crystal, case, theory, remark, ¹⁷O quadrupole coupling constant (C_Q) [MHz]
"InGaZnO4 (amorphous, quench rate = 270 K/ps)", "O atom (bonded to 1 In, 1 Ga and 1 Zn; 2.32 Å from the defect) at an O vacancy holding two H (charge 0; as two H on metals; the missing O was bonded to 2 Ga and 1 Zn; nearest metals Zn at 1.8 Å, Ga at 2.0 Å, Ga at 2.2 Å, In at 3.6 Å and Zn at 3.7 Å)", HSE06 on r2SCAN geometries, such values missed their lab check; a learned potential made the glass; includes a lasting rearrangement of the glass, -5.89